DFT results

Compound, Symmetry, System, Method, Remark, Result, lab value
ScTiMn₄, "F4̄3m, no. 216", -, PET-OMat-S (machine-learned potential), -, longitudinal wave speed c_L in a polycrystal 5.603 km/s; isotropic aggregate V_S 2.127 km/s; Debye temperature from elastic wave velocities 303.5 K, -
Zr₂CO, "P4/mmm, no. 123", -, DFT (r2SCAN), -, lowest zone-center optical phonon frequency (negative if imaginary) 186.2 cm⁻¹, -
CaPdAl₆, "P4/mmm, no. 123", -1.6% isotropic strain within the (001) plane, DFT (r2SCAN), doubtful, E(ε) − E(0) 2.766 meV/atom, -
TiZrB2, Amm2, on the lattice of TiTaB2, DFT (r2SCAN), -, nearest-neighbor distance averaged over all atoms 2.084 Å; average distance from the Zr site to its 7 nearest neighbors 2.430 Å, -
inverse Heusler Mn2FeAl, F-43m, -, HSE12, doubtful; without LO-TO splitting, highest Γ-point phonon frequency 275 cm⁻¹, -
Y₃Hf₂ZrP₆, "C2/m, no. 12", -, PET-MAD-S 1.6 (machine-learned potential), -, E_f -1.65 eV/atom, -
ordered RbAuSe₀.₅Te₀.₂₅S₀.₂₅, "Imm2, no. 44", -, hybrid DFT (HSE06), -, calculated band gap 2.63 eV, -
LuIr, "P6₃/mmc, no. 194", -2.4% uniaxial deformation along [0001], DFT (PBEsol), -, "density of states N(E) averaged over approximately E_F ± 0.2 eV 0.949 states/eV per atom; average v_F 4.126 10⁵ m/s; uniaxial stress (+ tensile, − compressive) -3.214 GPa", -
Sr₂Sn, "Fm3̄m, no. 225", -, AK13, -, m_e* 0.97 m0, -
ordered SiSbTe₁.₅Se₁.₅, "P1, no. 1", -, DFT-LDA, -, directionally averaged hole effective mass (harmonic mean) 0.443 m0; frequency of the highest optical mode at Γ in the computed cell 518.4 cm⁻¹, -
Sr₃As₂, "P3̄m1, no. 164", -, AM05, doubtful: it includes the strain energy of another functional's geometry, E_f -1.06 eV/atom, Sr3As2 (phase not stated): formation enthalpy = -147.3 kcal/mol (298 K)
CaNiC, "P4₂/mmc, no. 131", -, SevenNet-0 (machine-learned potential), -, Voigt–Reuss–Hill shear modulus 60.73 GPa; E_Hill 156.2 GPa; single-crystal elastic constant C11 399.6 GPa; single-crystal elastic constant C12 -6.34 GPa; single-crystal elastic constant C13 48.88 GPa; single-crystal elastic constant C33 169.8 GPa, -